When nitrogen interstitial migration in hexagonal Os (space group P63/mmc) (at the highest saddle for diffusion in three dimensions, N next to 3 Os) is calculated with DFT-r2SCAN, the vibrational energy ħω of N in the fixed host (lower of two modes across the path) is 98 meV and the vibrational energy ħω of N in the fixed host (higher of two modes across the path) is 100 meV.